Task: estimate the HSE06 result for interstitial Mo in monoclinic HfO2 (P21/c) (net spin 1 μB at charge +3 and 2 μB at charge +2, in a metastable form at charge +3) (remark: such energies were too low in their lab check).
Answer: vertical emission energy for radiative electron capture at charge state +3 2.17 eV and vertical photoionisation energy for electron release from charge state +2 4.09 eV

Q: What does HISS give for the H interstitial (H(i)) in ordered Hf0.5Zr0.5O2 (#7) (net spin 1 μB at charge 0 and 0 μB at charge -1) (remark: one charge is never the lowest (negative U); a lower electronic state was found; the host also self-traps holes; such values missed their lab check)?
A: The vertical emission energy for recombination of a valence band hole with the defect in charge state -1 is 1.07 eV.

Q: What does r2SCAN give for a substitutional Sr impurity at the Ga site (Sr(Ga)) in gallium(III) nitride (net spin 2 μB at charge +1 and 1 μB at charge 0) (remark: one charge would lose its carrier to a band; such energies were too low in their lab check)?
A: The vertical emission energy for radiative electron capture at charge state +1 is 2.15 eV and the vertical photoionisation energy for hole release from charge state +1 is 0.21 eV.

Q: What does HSE06 give for Ga on Si's site next to a vacancy of C in 4H-SiC (P63mc) (on the hexagonal site of Si and the quasi-cubic site of C, net spin 1 μB at charge 0 and 0 μB at charge -1, in a metastable form at charge 0) (remark: such energies were too low in their lab check)?
A: The vertical emission energy for radiative electron capture at charge state 0 is 0.11 eV, the vertical photoionisation energy for electron release from charge state -1 is 1.33 eV, the vertical emission energy for recombination of a valence band hole with the defect in charge state -1 is 1.81 eV and the vertical photoionisation energy for hole release from charge state 0 is 3.03 eV.